Formula  Space group  Case  Theory  Remark  Result
interstitial H near the interface of amorphous HfO2 on amorphous In3GaZn2O8  -  0.2 Å into the amorphous HfO2 from interface 1, bonded to 1 O at charge +1, bonded to 1 In + 1 Zn at charge -1  HSE06 hybrid DFT  one site in one model; one charge is only metastable; this method missed its lab check  E(+1/-1) − E$_{V}$, with E$_{V}$ of amorphous In$_{3}$GaZn$_{2}$O$_{8}$ 2.91 eV; separation between the amorphous In$_{3}$GaZn$_{2}$O$_{8}$ conduction-band edge and the +1/-1 trap level, E$_{C}$ − E$_{t}$ -0.64 eV; E(+1/-1) − E$_{V}$, with E$_{V}$ of amorphous HfO$_{2}$ 3.32 eV; separation between the amorphous HfO$_{2}$ conduction-band edge and the +1/-1 trap level, E$_{C}$ − E$_{t}$ 2.23 eV
low quartz (SiO$_{2}$)  -  N substitutional on O adjacent to a Cu interstitial defect, charge -1, spin 1/2, about C1 symmetry, nucleus: Si with 4 O at 1.65 to 1.74 Å and 1 Cu at 2.31 Å, 2.31 Å from the atom with the most spin  HSE06 hybrid DFT  this charge is never the stable one  local spin population from Voronoi analysis 0.249 electrons; l = 0 projected spin population in the atom's PAW sphere 0.042 electrons; PAW-sphere p spin population of the atom 0.065 electrons; atomic d spin population ρ$_{d}$ (PAW sphere) 0.026 electrons
underdense amorphous InGaZnO$_{4}$ of density 4.75 g/cm³  -  Ga atom (neighbours O at 1.80, 1.82, 1.86 and 1.88 Å; nearest metal Ga at 2.75 Å; 4.09 Å from the defect) at interstitial H (charge 0; as H on metal; nearest metals Zn at 1.6 Å, Ga at 3.5 Å, Ga at 4.1 Å, Ga at 4.2 Å and In at 4.4 Å)  LAK on r2SCAN geometries  a learned potential made the glass; this form is never the stable one in HSE06  site-projected s spin magnetisation (PAW sphere) -0.001 electrons; atomic p spin population (PAW sphere) 0.002 electrons; spin-up minus spin-down d occupation in the atom's PAW sphere 0.003 electrons
SiO$_{2}$ glass with six Si atoms per OH group (represented by Si$_{36}$O$_{75}$H$_{6}$)  -  reaction Si-OH + HF → Si-F + H2O of one molecule with one Si-OH bond, at one 1.61 Å bond picked as typical, with the attacked Si bonded to 4 O, and the leaving O to 1 H and 1 Si at an angle of 127° to the bond, with the molecule beside it, before it reacts  r2SCAN+rVV10  the glass is a bond-switching model  net charge on the attacked Si by Bader partitioning 3.26 e; leaving O Bader charge -1.47 e; QTAIM charge of the molecule's F atom -0.79 e; Bader charge of the transferred hydrogen 0.74 e
NaCl-type MgO with 1 Be substituted for Mg per 16 formula units  -  monoclinic Cm film, (001) epitaxy, isotropic in-plane strain -1%, pseudocubic b ≥ a  PBEsol on r2SCAN+rVV10 geometries  not checked against measurements  a-axis Born effective charge averaged over the O atoms -1.96 e; mean Born effective charge Z*$_{bb}$ of O -1.96 e; mean O Born charge Z* parallel to the c axis -1.97 e
CHC(O)O adsorbed on the Rh(211) surface  -  -  rev-vdW-DF2  this method missed its lab check  formation energy referenced to gas-phase CH$_{4}$, H$_{2}$O and H$_{2}$ 2.49 eV
bilayer of a-Al$_{2}$O$_{3}$ on top of a-InGaZn$_{4}$O$_{7}$  -  O atom (bonded to 3 Al at 1.73 to 1.96 Å; 5.4 Å into the amorphous Al2O3 from the interface) in a stack  r2SCAN ΔSCF on HSE06 geometries  atoms' shifts narrowly missed their lab check; one small model of the interface; includes this model's interface dipole  O 1s BE shift (reference: mean peak position inside the amorphous InGaZn$_{4}$O$_{7}$ film) 0.64 eV
the gas-phase ligand exchange MoOCl4 + AlH(CH3)2 → MoH(O)Cl3 + Al(CH3)2Cl  -  -  transition-state theory with Eckart tunneling on PBE0-D3(BJ)//ωB97X-D3(BJ)  not checked against measurements; in ωB97M-V at 300 °C it's limited by collisions, so only an upper bound; a lower saddle may exist; overstated, as the saddle lies below the reactants  log10 rate constant (cm3 molecule-1 s-1, 100 °C, high-P limit) -9.5; log10 rate constant (cm3 molecule-1 s-1, 200 °C, high-P limit) -9.4; log10 rate constant (cm3 molecule-1 s-1, 300 °C, high-P limit) -9.4; log10 rate constant (cm3 molecule-1 s-1, 400 °C, high-P limit) -9.4
step c-[CH$_{2}$CH$_{2}$CHCHCH](ad) → CpH(ad) + H(ad) on the (10$\bar{1}$1) facet of Ru  -  -  rev-vdW-DF2  this method missed its lab check  forward activation barrier from the adsorbed reactant 0.12 eV
a-Si$_{3}$N$_{4}$ with an areal density of 4.3 per nm² for NH$_{2}$ and 4.3 per nm² for NH  -  reaction [C5H8O2]H* + RuO4 → [C5H8O2]ORuO2(OH)* at a full inhibitor layer of pivalic acid (bound by tBuCOOH + NH2* → C5H9O2* + NH3; 3.4 per nm²), cell footprint 1.16 nm², gas pressure set to 10 Pa  transition-state theory on HSE06-D3(BJ)//r2SCAN+rVV10  not checked against measurements; an unconfirmed saddle; its edge-sharing tetrahedra may be unusually reactive; one patch of a glass that a learned potential made; the slab has a lower form; with estimated vibrations  log10 of the reverse rate constant in s⁻¹ at 250 °C -11.6; log10 of the reactive uptake coefficient at 250 °C -11.2
substitutionally doped 2H-WSe$_{2}$ (P63/mmc, N on Se, site fraction 6.25%, N_N = 2.0×10²¹ cm⁻³)  -  layered bulk, neutral dopants in a periodic supercell, undoped r2SCAN+rVV10 lattice parameters, without SOC  TASK on r2SCAN+rVV10 geometries  not checked against measurements; its carriers are neither clearly free nor bound  shift of the lowest split CBM level upon doping 0.087 eV; spectral weight of the lowest CBM-derived level 44 %; conduction band edge shift ΔE$_{c}$ on doping (second-lowest split level) 0.240 eV; spectral weight of the second-lowest level formed by splitting of the conduction band edge E$_{c}$ 20 %; energy shift due to doping of the third-lowest-lying level of the split conduction band bottom 0.351 eV; spectral weight of the third-lowest level into which the conduction band edge splits 15 %
MoO(NH)Cl$_{3}$ adsorbate on the mixed molybdenum/nitrogen termination of beta-Mo$_{2}$N(001)  -  -  rev-vdW-DF2  -  q$_{Bader}$(ads) -1.64 e; ΔΦ$_{ads}$ at an area of 1.08 nm² per adsorbate 1.35 eV; highest unscaled harmonic adsorbate frequency ω$_{max}$ 3388 cm^-1
HfZrO$_{4}$  P2$_{1}$  Cr substitutional on Zr, ordered alloy  G0W0 from r2SCAN + r2SCAN relaxation energies  less sure for a partly filled d or f shell; the host's gap may be too narrow; not converged with the cell's size; not checked against measurements  trap level E$_{t}$ − E$_{v}$ (+/2+) 0.90 eV
non-crystalline In–Ga–Zn oxide with [In]:[Ga]:[Zn] = 10:1:1  -  In atom (bonded to 6 O; 3.98 Å from the defect) at interstitial H (charge -1; as a hydroxyl; nearest metals Zn at 2.5 Å, In at 2.6 Å, In at 2.7 Å, In at 3.4 Å and In at 3.6 Å)  r2SCAN meta-GGA  not checked against measurements; a learned potential made the glass; it may ionize in a larger cell; metals trap two of the electrons, and in HSE06 such forms are almost never as stable as charge +1; includes a lasting rearrangement of the glass; without the cell's charged background, about 0.2 eV higher per unit of positive charge; with the core hole its sign may differ  initial-state contribution to the In 1s binding energy shift from the average over In atoms in the defect-free film 0.21 eV; In 1s BE shift (initial state only, same atom, defective minus pristine) 0.00 eV
a-TiO$_{2}$ with a surface OH coverage of 4.1 per nm²  -  bis(ethylcyclopentadienyl)ruthenium adsorbed on a full inhibitor layer of aniline (bound by aniline + OH* → C6H6N* + H2O; 2.7 per nm²), 1.46 nm² supercell  optB88-vdW//r2SCAN+rVV10  not checked against measurements; one patch of a glass that a learned potential made  molecular adsorption energy, E(surface + molecule) − E(surface) − E(molecule) -1.44 eV
free-standing HfO$_{2}$(111) (cubic P$\bar{4}$3m parent phase, thickness of 5 cation layers)  -  2 O replaced by NH on each surface per 44 Å² cell  r2SCAN+rVV10  not checked against measurements; the film left that phase as it relaxed, and what it became depends on the search; sensitive to the arrangement of H  ⟨q$_{Bader}$⟩ of cations in cation layer 1 (numbered from the higher-E$_{vac}$ side) 2.59 e; ⟨q$_{Bader}$⟩ of cations in cation layer 2 (numbered from the higher-E$_{vac}$ side) 2.65 e; ⟨q$_{Bader}$⟩ of cations in cation layer 3 (numbered from the higher-E$_{vac}$ side) 2.66 e; ⟨q$_{Bader}$⟩ of cations in cation layer 4 (numbered from the higher-E$_{vac}$ side) 2.66 e; ⟨q$_{Bader}$⟩ of cations in cation layer 5 (numbered from the higher-E$_{vac}$ side) 2.60 e
atomic Ti adsorbed on the Si-terminated (111) surface of TiSi$_{2}$ (Strukturbericht C54)  -  top atoms shifted to the lowest form found in the cut's own cell, with a the shortest axis and c the longest  r2SCAN meta-GGA  this method missed its lab check on pure metals' adatoms; a lower path may exist; the path runs obliquely to this direction  migration energy along [$\bar{1}$10] 1.59 eV; E$_{a}$ of diffusion ∥ [$\bar{1}$10], formation energy included, stoichiometric crystal at 300 °C 2.31 eV; migration energy barrier transverse to [$\bar{1}$10] 1.59 eV; Arrhenius activation energy for diffusion (formation + migration) at right angles to [$\bar{1}$10], stoichiometric material at 300 °C 2.31 eV
the aqueous cleavage of the Ge-O bond of Ge(OH)3-OGe(OH)3 (a cluster model of GeO2) by H2SO4  -  3 further explicit waters, etchant at 1 mol/L, its parts already together, associative path  ωB97M-V/SMD//B3LYP-D4  this method missed its lab check; in ωB97M-V/SMD it lies below a neighboring minimum, so is no barrier from that side  relative free energy of the second transition structure (H transfer) at 25 °C, with the sum of the isolated reactants set to zero 27.9 kJ/mol; free energy of the H-transfer transition state TS3 relative to the isolated reactants at 25 °C 30.6 kJ/mol; fourth transition-state free energy with respect to infinitely separated reactants (germanium–oxygen bond cleavage, 25 °C) 28.7 kJ/mol
bare a-Al$_{2}$O$_{3}$  -  Cl atom (in Cl3Ti; bonded to Ti, and to Al of the surface) of reacted TiCl4 (split into Cl3Ti (on Al and O) and Cl (on Al)), adsorbed at an areal density of 0.90/nm²  r2SCAN+rVV10  one small patch, and a learned potential made the glass; other products may be lower  d(Cl–Ti) 2.43 Å; r(Cl_ads–Al_surf) 2.26 Å; Δz above the uppermost heavy atom of the adsorbate-free surface 1.9 Å
H-covered diamond(001)-2×1  -  reaction H* → H(g) (desorption of a radical) at a surface C atom, 1.01 nm² surface cell  r2SCAN+rVV10  -  length of the C-H bond before it breaks 1.09 Å
alpha-AlF3  R-3c  interstitial Co  HSE06 hybrid DFT  -  closest cobalt–fluorine distance, charge state +1 2.12 Å; closest cobalt–fluorine distance, charge state -1 1.96 Å; closest cobalt–fluorine distance, charge state -2 1.99 Å
GaAs  F-43m  Bi on As's site at the intrinsic stacking fault on (111), charge 0  r2SCAN (VASP)  not checked against measurements  E$_{seg}$ at the site nearest the fault plane, negative for binding -0.036 eV
non-crystalline In–Ga–Zn oxide with [In]:[Ga]:[Zn] = 1:1:2  -  O atom (neighbours In at 2.13 Å (which has 4 O), In at 2.28 Å (6 O), In at 2.31 Å (6 O), In at 2.35 Å (5 O); 2.76 Å from the defect) at an O vacancy (charge +1; the missing O was bonded to 2 In and 2 Zn; nearest metals Zn at 2.0 Å, In at 2.1 Å, In at 2.3 Å, Zn at 2.4 Å and In at 3.2 Å)  LAK on r2SCAN geometries  not checked against measurements; a learned potential made the glass; this form is never the stable one in HSE06  Fermi contact coupling A$_{iso}$ of ¹⁷O -56.8 MHz; oxygen-17 principal hyperfine parameter A of smallest magnitude -47.9 MHz; ¹⁷O hyperfine principal value (intermediate in magnitude) -48.1 MHz; ¹⁷O hyperfine tensor eigenvalue of greatest magnitude -74.4 MHz
non-crystalline In–Ga–Zn oxide with [In]:[Ga]:[Zn] = 1:3:6  -  O atom (bonded to 1 In, 1 Ga and 1 Zn; 2.18 Å from the defect) at interstitial H (charge +1; as a hydroxyl; nearest metals Zn at 2.5 Å, Zn at 2.5 Å, Zn at 2.5 Å, In at 2.6 Å and Zn at 3.1 Å)  r2SCAN meta-GGA  such values missed their lab check; a learned potential made the glass  ¹⁷O quadrupolar coupling constant C_Q 5.49 MHz; electric-field-gradient (EFG) asymmetry η 0.14
C$_{2}$H$_{6}$* → 2 CH$_{3}$* on Ir(211)  -  -  RPBE//rev-vdW-DF2  -  E$_{TS}$ relative to the gas-phase reactant 1.81 eV
ZnSe  F$\bar{4}$3m  glide on (111) with slip vector 1/2[1$\bar{1}$0], shuffle set, p = 10×10²⁰ cm⁻³  r2SCAN meta-GGA  -  length of the slip vector, b 4.007 Å
gaseous Ta(NH2)2⁻  -  triplet, anion of: diamidotantalum  B2GP-PLYP-D3(BJ)//ωB97X-D3(BJ)  the singlet is spin-contaminated, so the true gap is probably about twice this; spin-contaminated  ΔE$_{elec}$(singlet − triplet) 0.15 eV
Ge(100)-2×1 saturated with one OH and one H per dimer (OH groups aligned on one side of the row)  -  band of the Ge-O stretch of OH bonded to Ge (one mode per cell) at the reacting site after the step O-H* + Hf(NEtMe)4 → O-Hf(NEtMe)3* + HNEtMe, cell area 1.3 nm²  r2SCAN+rVV10  the product may have lower forms  harmonic vibrational wavenumber ν̃ 665 cm^-1; harmonic frequency ω of the deuterated analog (D for H) 656 cm^-1
substitutional Ti at the Ru site 4.3 Å below the Al-terminated RuAl(100) surface  -  -  rev-vdW-DF2  -  perpendicular height of titanium measured from the outermost atoms of the clean surface -4.24 Å; shift of Ti from its lattice site 0.06 Å; Ti–Al nearest-neighbour distance 2.72 Å; Ti–Ru nearest-neighbour distance 2.73 Å; partial charge on Ti from Bader analysis 1.09 e; max. host atom displacement 0.25 Å
interstitial H atom in the vicinity of the a-Al$_{2}$O$_{3}$/a-In$_{3}$GaZn$_{2}$O$_{8}$ interface  -  amorphous In$_{3}$GaZn$_{2}$O$_{8}$ layer, 2.8 Å away from interface 1, bonded to 1 oxygen when the charge is +1, and to 1 indium and 1 zinc when it is -1  HSE06 hybrid DFT  one site in one model; one charge is only metastable; its depth differs with its charge; this method missed its lab check; includes rebonding  ΔQ (+1/0) 9.6 amu^½ Å
antipolar Pbca Hf$_{0.5}$Zr$_{0.5}$O$_{2}$ co-doped with 6.25% Gd and 3.12% Ce on the cation sublattice and charge-compensated by 1.56% vacancies on the O sublattice  -  σ = 0, single SQS configuration, Zr$_{15}$Hf$_{14}$Gd$_{2}$CeO$_{63}$  r2SCAN+rVV10  -  average Bader charge per Gd atom 2.21 e; average Bader charge per Hf atom 2.73 e; average Bader charge per Zr atom 2.69 e; average Bader charge per Ce atom 2.37 e; average Bader charge per O atom -1.35 e
wurtzite ZnO  -  Ge substitutional on Zn, at the chemical-potential limit giving the lowest formation energy, Δμ(Ge) = 0 eV, Δμ(Zn) = -0.42 eV (elemental references)  r2SCAN with HSE06 band edges + a hydrogenic model with r2SCAN's band mass  not checked against measurements  formation energy (charge +1, Fermi level at VBM) -1.67 eV; formation energy (charge 0, Fermi level at VBM) 0.84 eV